First-principles data

bare Mo(110), reaction [C5H7O2]* + Mo(C6H6)2 → [C5H7O2]Mo(C6H6)* + C6H6 at a full inhibitor layer of acetylacetone (enol) (bound by Hacac → C5H7O2* + ½ H2; 3.3 per nm²), 1.54 nm² cell | rev-vdW-DF2//r2SCAN+rVV10 (remark: not checked against measurements; a structure isn't fully relaxed; the separated products may be too high) | reaction energy from the separated reactants to the separated products 1.91 eV
CsGa₇ [R3̄m], r2SCAN structure | r2SCAN + Boltzmann transport with a constant mean free path (remark: not checked against measurements) | orbital magnetoresistance with the field perpendicular to the current (three-axis average, field × mean free path = 100 T nm) 2.5 % | orbital magnetoresistance with the field perpendicular to the current (three-axis average, field × mean free path = 1000 T nm) 83 % | orbital Δρ_∥/ρ_0 averaged over three axes at Bℓ = 100 T·nm 1.1 % | orbital Δρ_∥/ρ_0 averaged over three axes at Bℓ = 1000 T·nm 20 %
clean (0001) surface of cobalt, reaction TiCl4 → TiCl3* + Cl*, 0.84 nm² cell | r2SCAN+rVV10 (remark: not checked against measurements) | reaction energy to the adsorbed products, relative to the separated reactants -2.71 eV
the gas-phase dissociative electron attachment e⁻ + PCl2(NCO) → PCl2 + NCO⁻ | r2SCAN-D4//ωB97X-D3(BJ) (remark: not checked against measurements) | E_th (thermochemical, 0 K) 0.06 eV
ullmannite (NiSSb), r2SCAN structure | LAK | ρ₀λ figure of merit in the constant-mean-free-path approximation 30.9 ×10⁻¹⁶ Ω m²
Si-I, substitutional Au impurity, charge +1, spin 1, about Cs symmetry, nucleus: Si with 4 Si at 2.35 to 2.36 Å, 5.95 Å from the atom with the most spin, mean of 2 alike | HSE06 hybrid DFT (remark: the ground state is unsure; the isotropic part lacks core polarization) | ²⁹Si principal hyperfine coupling constant (smallest in magnitude) -5.61 MHz | intermediate-magnitude principal value of the ²⁹Si hyperfine tensor -5.76 MHz | ²⁹Si principal hyperfine coupling constant of largest magnitude -11.9 MHz
clean (0001) surface of ruthenium, reaction [C5H6O2]H* + Hf(OtBu)4 → [C5H6O2]Hf(OtBu)3* + tBuOH (Hf(OtBu)4 = tetrakis(tert-butoxo)hafnium) at a full inhibitor layer of acetylacetone (enol) (bound by Hacac → C5H7O2* + ½ H2; 2.5 per nm²), 1.57 nm² cell | optB88-vdW//r2SCAN+rVV10 (remark: not checked against measurements) | saddle-point energy relative to the isolated reactants -0.47 eV | activation energy E_a referenced to the adsorbed state 1.02 eV | reaction energy to the adsorbed products, relative to the separated reactants -1.01 eV | reaction energy from the separated reactants to the separated products 0.05 eV
amorphous In-Ga-Zn oxide (In:Ga:Zn = 1:2:1), O atom (bonded to 2 In and 1 Ga; 3.25 Å from the defect) at an O vacancy holding two H (charge 0; as two H on metals; the missing O was bonded to 3 In; nearest metals In at 2.1 Å, In at 2.1 Å, In at 2.1 Å, Ga at 3.2 Å and Zn at 3.7 Å) | HSE06 on r2SCAN geometries (remark: such values missed their lab check; a learned potential made the glass) | NQCC C_Q for ¹⁷O 5.03 MHz